Crystal & Case & Theory & Result \\
\hline
initially bare Mo(110), then modified (added N: 3.6 per nm²) & recoil ejection of N from the surface, kick along the outward normal to the N atom, which has 3 N-Mo bonds to the surface and is outermost, 0.84 nm² cell at 0 K, one trajectory after a recoil of 7.295 eV & r²SCAN molecular dynamics & rise of the N (at 5.59 fs) 0.53 Å; rise of the N (at 12.78 fs) 1.06 Å; rise of the N (at 24.02 fs) 1.58 Å; rise of the N (at 40.22 fs) 2.07 Å; rise of the N (at 59.87 fs) 2.52 Å \\
OH/H2O (3:1) on AlN(0001), one ligand per top Al atom & recoil ejection of N from the surface, single trajectory, N bonded to 4 Al atoms of the slab and 2.87 Å lower than the highest atom, given 16.32 eV of kinetic energy along the outward normal, 1.00 nm² supercell, T = 0 K & r²SCAN molecular dynamics & rise of the N (at 3.66 fs) 0.54 Å; rise of the N (at 7.65 fs) 1.07 Å; rise of the N (at 11.51 fs) 1.51 Å; rise of the N (at 17.58 fs) 2.04 Å; rise of the N (at 25.24 fs) 2.56 Å; rise of the N (at 33.28 fs) 3.04 Å \\
initially clean Cu(110) with 2.8 N atoms added per nm² & recoil ejection of N from the surface, single trajectory, N bonded to 4 Cu atoms of the slab and 0.02 Å lower than the highest atom, given 5.247 eV of kinetic energy along the outward normal, 0.72 nm² supercell, T = 0 K & r²SCAN molecular dynamics & rise of the N (at 110.26 fs) 3.52 Å \\